Calculated properties

[r2SCAN+rVV10] 3R-ScCuO2, Al incorporated on the Cu sublattice, 1 of 7 replaced: computed energy gap between occupied and unoccupied states = 0.934 eV